DFT results

Compound & Space group & System & Method & Remark & Result \\
\hline
aluminum telluride Al$_{2}$Te$_{3}$ & Cc, monoclinic & - & HSE06 hybrid DFT & - & largest eigenvalue of the κ$_{l}$ tensor at 300 K (HSE06 + BTE) 3.70 W/m·K; HSE06 gain in phonon thermal conductivity at 300 K on removing isotope scattering 2.11 % \\
CuGa$_{3}$P$_{2}$Se$_{2}$ & P$\bar{4}$m2, tetragonal & temperature: 300, bands: hse06, carriers: electrons, doping: 19 & strained cells' stresses (r2SCAN+rVV10) & - & AMSET input longitudinal modulus 139 GPa \\
lutetium tantalum oxide Lu$_{3}$TaO$_{7}$ & C222$_{1}$, orthorhombic & - & HSE06 hybrid DFT & - & calculated E$_{gap}$ 5.05 eV \\
Sr-Ag-Ga compound Sr$_{3}$Ag$_{4}$Ga$_{4}$ & Immm, orthorhombic & (114) surface plane & r2SCAN meta-GGA & - & surface energy γ 0.74 J m-2 \\
Ba$_{5}$GeBr$_{4}$ (110) surface & I4/m, tetragonal & - & r2SCAN meta-GGA & - & surface energy γ 0.27 J m-2 \\
Mg$_{2}$Ga$_{2}$SeS$_{4}$ & P$\bar{3}$m1, trigonal & - & HSE06 hybrid DFT & - & calculated E$_{gap}$ 1.34 eV \\
GaSiP & Imm2, orthorhombic & - & r2SCAN+rVV10, quasi-harmonic to first order & - & α$_{V}$/3 at 300 K (r2SCAN) 4.2 ppm/°C; linear thermal expansivity α averaged from 300 K to 1000 K using the r2SCAN meta-GGA 5.2 ppm/°C; r2SCAN-calculated mean Grüneisen constant at 300 K 0.65; isochoric temperature derivative of pressure at 300 K from r2SCAN 1.13 MPa/K \\
Ta-Mn-Fe compound Ta$_{2}$MnFe$_{3}$ & P6$_{3}$/mmc, hexagonal & (11$\bar{2}$2) surface plane & r2SCAN meta-GGA & - & surface energy γ 2.79 J m-2 \\
Nb-V-Co compound NbVCo & Cmcm, orthorhombic & wavelength: 555, thickness: 200 & r2SCAN, for the best-conducting or the mean polarisation & above a zero of ε1 at 0.78 eV that is too damped to count & E$_{pl}$ of the lowest plasmon mode (best-conducting or average polarization) 9.82 eV \\
Ca$_{4}$Al$_{2}$Si$_{2}$O$_{11}$ & C2, monoclinic & - & r2SCAN meta-GGA & - & theoretical density 3.62 g/cm³; energy above the lowest-energy combination of other phases 34 meV atom⁻¹; cohesive energy per atom 6.24 eV/atom \\
Sc5Bi4Se & I4/mmm & - & r2SCAN+rVV10 & - & ΔH$_{f}$ -1.02 eV/atom \\
ordered Hf$_{0.125}$Zr$_{0.875}$ (032) surface & Immm, orthorhombic & - & r2SCAN meta-GGA & - & surface energy γ 2.06 J m-2 \\
niobium telluride Nb$_{2}$Te & C2/m, monoclinic & - & r2SCAN, for the best-conducting or the mean polarisation & above a zero of ε1 at 0.37 eV that is too damped to count & E$_{pl}$ of the lowest plasmon mode (best-conducting or average polarization) 20.08 eV \\
Co2O3 & Pbcn & - & DD-r2SCANH & - & DD-r²SCANH E$_{g}$(min. direct) − E$_{g}$(fundamental) 0.01 eV \\
barium zirconium oxide Ba$_{4}$ZrO$_{6}$ & R$\bar{3}$c, rhombohedral & - & HSE06 hybrid DFT & - & calculated smallest direct gap 4.58 eV \\
Ga$_{3}$AsTe$_{2}$Se (310) surface & Cm, monoclinic & - & r2SCAN+rVV10 & - & surface energy γ 0.60 J m-2 \\